DFT results

compound  space group  theory  density of states within about 0.4 eV of the Fermi level [states/eV per atom]  energy of mixing from Zr3CuN and Zr3CuP in the Cmcm structure [meV/atom]
monoclinic Zr6Cu2PN  C2/m, #12  r²SCAN  0.670  12.72